r2SCAN run on tetragonal La₄Ni₇Sn₈ (P4̄2m, tetragonal) finished: ΔH_f = -0.58 eV/atom
r²SCAN+U run on MnReBr6 (Pnnm) finished: ΔH_f = -0.74 eV/atom
r2SCAN run on tetragonal Cr₄Ti₄N₇ (P4/mmm, tetragonal) finished: ΔH_f = -1.32 eV/atom
r2SCAN run on monoclinic wolframite-type CuWO4 (P2/c) finished: ΔH_f = -1.78 eV/atom; vs observed: CuWO4 (P-1): formation enthalpy = -1105 kJ/mol (298 K)